{"formula": "AlSb", "sg": "P3m1", "case": "Sn dopant on an Al site (Sn_Al), substituted fraction x = 1/18", "xc": "GGA-PBE", "remark": "doubtful", "total spin moment per cell [μ_B]": 0.201, "highest spin moment of any atom [μ_B]": 0.017}